Computed values

SiSn (Imm2), (100) face, H-passivated thin film, t = 6.3 Å by DFT-LDA (remark: doubtful: it includes the strain energy of another functional's geometry) -> surface formation energy with respect to the bulk and H2 molecules 0.078 J m⁻²
Ga2Al3AsSb4 (Imm2) by DFT (PBE) -> lattice parameter a 4.338 Å, b 4.345 Å, c 30.57 Å, ρ_calc 4.510 g cm⁻³, average distance from each atom to its closest neighbor 2.642 Å, shortest interatomic contact 2.548 Å
titanium(IV) oxide-II, (001) face, film thickness 9.8 Å by Buckingham (force field) -> surface formation energy 1.90 J m⁻² [measured: TiO2 (rutile, P42/mnm): mean surface energy 2.2 J/m² (anhydrous surface)]
W4VGe3Si7 (Cm), neutral silicon monovacancy (site 3 of 7), 30-atom supercell, elemental reference states by DFT (PBEsol) -> ΔE_f 2.72 eV